Calculated properties

r²SCAN+rVV10 predicts that one H2O molecule on free-standing graphene with a four-atom hole (one C and its three neighbours) (at the transition state for passing through) has a max. O–H bond length in the guest molecule of 0.960 Å, a mean outward in-plane relaxation of the nearest atoms around the opening, away from the guest of 0.11 Å, a maximum displacement of the membrane atoms of 0.17 Å and a membrane deformation energy of 0.40 eV.